When gaseous Y(OH)(OiPr)2⁻ (doublet, anion of: hydroxodiisopropoxoyttrium) is calculated with ωB97X-D3(BJ), the Y Hirshfeld charge is 0.22 e, the charge on the hydroxy group from Hirshfeld population analysis is -0.38 e, the Hirshfeld charge on each isopropoxo ligand is -0.43 e, the Hirshfeld spin density on Y is 0.93, the Hirshfeld spin population on the hydroxo ligand is 0.01 and the Hirshfeld spin population on each isopropoxo ligand is 0.03.